Computed values

(112̄0)-oriented AlZnHf₄N₂ surface [P6̄m2], 8.0 Å slab / HSE06 hybrid DFT (remark: doubtful: it includes the strain energy of another functional's geometry) / E_surf: 2.13 J/m2
(110)-oriented Ga₂IrCr surface [Fm3̄m], 10.7 Å slab / WC (remark: doubtful: it includes the strain energy of another functional's geometry) / E_surf: 1.31 J/m2